DFT results

a-InGaZnO4 (cooling rate 3 K/ps), O atom (bonded to 1 Ga and 3 Zn at 1.85 to 2.05 Å), pristine structure from quench run 1; r²SCAN with semicore states (remark: such values missed their lab check; a learned potential made the glass); ¹⁷O NMR quadrupolar coupling parameter C_Q: 2.22 MHz